Crystal	Space group	Case	Method	Remark	Result
Ba2MgSb2	Cmc21	-	DFT (PBEsol)	-	lowest q = 0 optical phonon frequency ν_opt (minus sign if imaginary) 49.03 cm⁻¹
tetragonal NiZnGe	P4/nmm, #129	-	MACE-MPA-0 (machine-learned potential)	-	C44 25.31 GPa; Poisson's ratio νH in the Hill approximation 0.363; speed of sound (longitudinal, polycrystalline) 4.145 km/s; shear sound speed (polycrystalline) 1.920 km/s; Debye temperature ΘD from the average sound velocity 263.3 K
rhombohedral Ga5PAsSb3	R3m, #160	(10-10) biaxial strain, ε = -1.6%	r2SCAN0+SOC	-	calculated smallest valence-to-conduction band gap at the same k-point 0.706 eV; ΔE vs. the undeformed cell 6.335 meV per atom; mean in-plane stress σ∥ (positive = tensile) -2.525 GPa
cubic NiCu2Al	F-43m, #216	-	EAM (force field)	without LO-TO splitting	highest phonon wavenumber at q = 0 (without LO–TO splitting) 278 cm⁻¹